First-principles data

Within rev-vdW-DF2, RhCl(CO)2 adsorbed on Rh(211) precovered with 5.6 Al per nm² (1.07 nm² cell) (remark: a ligand is bound by another atom than usual; an adsorbed state may be short-lived; it may split as it lands) is found to have a shortest adsorbate-to-substrate Rh–Al bond distance of 2.38 angstrom, a nearest-neighbour distance from adsorbate Rh to surface Rh of 2.85 angstrom, a shortest adsorbate-to-substrate C–Rh bond distance of 1.99 angstrom, a shortest adsorbate-to-substrate Cl–Rh bond distance of 2.42 angstrom, a d_Rh–C of the adsorbed species of 1.84 angstrom and a longest intra-adsorbate C-O bond length of 1.22 angstrom.